We ran PBEsol on MnFeNi2P2 [Pmn21] and found that its mean density of states in a window of roughly ±0.4 eV centred on E_F is 0.710 states/eV per atom, its spin polarization around the Fermi energy is -50.44 % and its maximum local spin moment is 1.984 μ_B. We ran HSE06 on orthorhombic Ga2InAs3 [Imm2, #44] and found that its calculated direct gap E_g,dir is 0.940 eV. When trigonal Ag2As2SnS6 [P-3, #147] is calculated with rev-vdW-DF2 (remark: doubtful: it relaxed to a cell whose proportions differ from the given one's by over 8%; without LO-TO splitting), the highest phonon wavenumber at q = 0 (without LO–TO splitting) is 351 cm⁻¹. When K2MnF4 [I4/mmm] is calculated with r²SCAN, the maximum local spin moment is 4.175 μ_B. When it is measured, the ordered moment is 4.54 μB (K2NiF4 type, single crystal, for Mn, 4.2 K, neutron scattering). We ran HSE06 on GeSiN2O [Cm] and found that its calculated direct gap E_g,dir is 5.496 eV. We ran PW91 on cubic Mn3Si [Pm-3m, #221] and found that its K_0 is 177 GPa. We ran SevenNet-0 (machine-learned potential) on antiperovskite GaCr3N [Pm-3m, #221] ((001) biaxial strain, ε = -3.6%) and found that its lowest q = 0 optical phonon frequency ν_opt (minus sign if imaginary) is -26.59 cm⁻¹. When cubic Sc4ZnMgO8 [F-43m, #216] (+1.2% strain applied along the [001] axis) is calculated with SevenNet-l3i5 (machine-learned potential), the E_strain is 0.762 meV atom⁻¹ and the longitudinal stress in uniaxial tension (+) or compression (−) is 1.680 GPa.